Calculated properties

Compound & Symmetry & Case & Theory & Remark & Result \\
\hline
tetragonal BaTiO3 & P4mm & K on Ba's site & r2SCAN with HSE06 band edges & the perfect host is probably unstable at 0 K; a further charge may be stable; this method missed its lab check & most positive stable charge state 1 e; minimum stable charge state -1 e \\
gaseous W(O)Et4 & - & name: tetraethyloxotungsten & ωB97M-V without VV10//ωB97X-D3(BJ) & not checked against measurements & isotropic static electronic polarizability 22.6 Å^3 \\